antimony pentafluoride [C2/c, #15] by r2SCAN with spin–orbit coupling -> r2SCAN gap with the coupling 4.82 eV
Ti6RhSe2 [P-62m, #189] by DFT (r2SCAN) -> unscreened plasma energy of free electrons 3.11 eV, least unscreened plasma energy over polarisations 1.97 eV, lowest plasmon 10.85 eV, plasmonic quality −ε1/ε2 at 633 nm 0.18, sunlight absorbed by an opaque piece 39 %, daylight through a 10 nm film 21 %
VMoP [Pnma, #62] by DFT (r2SCAN) -> energy of formation -0.65 eV/atom
Mn2Cr(PO4)3 [C2/c, #15] by r2SCAN+U -> quadrupole coupling size (Cr) 13.5 MHz, highest NQR line (Cr) 7.10 MHz
Cs2CuFe3F12 [P-1] by hybrid DFT (HSE06) -> theoretical band gap 1.23 eV
Sr2FeHfO6 [P4/mmm, #123] by r2SCAN+U -> nearest neighbours (Fe–O) 1.85 Å, nearest neighbours (Hf–O) 2.02 Å, nearest neighbours (Sr–O) 2.72 Å
AuInTe2 [Pbcn, #60] by r2SCAN+rVV10 -> electron mass (along a) 0.28 m_e, electron mass (along c) 0.40 m_e, electron mass (along b) 1.1 m_e
manganese(III) fluoride [C2/c, #15] by r2SCAN+U -> elastic constant (C46) -4.9 GPa
Sc4GeC2As [P-6m2, #187] by DFT (r2SCAN) -> plasma frequency 5.01 eV, rms Fermi velocity 9.19 ×10⁵ m/s, resistivity times mean free path 18.1 ×10⁻¹⁶ Ω m², lowest plasma frequency 0.24 eV, highest plasma frequency 6.13 eV, resistivity times mean free path along best axis 12.1 ×10⁻¹⁶ Ω m²
Sr4SbS2 [Cmcm] by r2SCAN+rVV10 -> energy above hull 68 meV/atom, cohesive energy 4.21 eV/atom, density 3.93 g/cm³, formation energy with spin-orbit coupling -1.821 eV/atom
FeCoAlGe [F-43m, #216] by DFT (r2SCAN) -> absorption of a small sphere in water (400 to 700 nm) 18 μm²/μm³, absorption of a small sphere in water (700 to 1350 nm) 4.6 μm²/μm³
TiAl5 [Cmmm, #65] by DFT (r2SCAN) -> mean Bader basin volume (Ti) 12.2 Å³, mean Bader basin volume (Al) 16.5 Å³
SrCaSe2 [P4/mmm, #123] by r2SCAN+rVV10 -> quadrupole coupling size (Ca) 0.058 MHz, highest NQR line (Ca) 0.012 MHz
Y2Tc2O7 [Fd-3m, #227] by hybrid DFT (HSE06) -> theoretical band gap 2.89 eV
Rb2GaVF6 [R-3m, #166] by r2SCAN+U -> energy of formation -2.85 eV/atom
LaMgAuGa2 [Imm2] by DFT (r2SCAN) -> reflectance (450 nm) 56 %, reflectance (550 nm) 55 %, reflectance (633 nm) 60 %, reflectance (650 nm) 60 %